1. Ca$_3$ZnAl$_3$Sn$_2$ (P-62m): PET-OMat-S (machine-learned potential) (remark: without LO-TO splitting) highest optical phonon frequency at Γ 239 cm⁻¹
2. MgCoB (P4/nmm): MACE-MPA-0 (machine-learned potential) (remark: without LO-TO splitting) highest optical phonon frequency at Γ 455 cm⁻¹
3. SrAgZn2In (Imm2): PBEsol (remark: without LO-TO splitting) highest optical phonon frequency at Γ 176 cm⁻¹
4. VRh$_4$Pt$_4$ (I4/mmm): PBEsol (remark: without LO-TO splitting) highest optical phonon frequency at Γ 249 cm⁻¹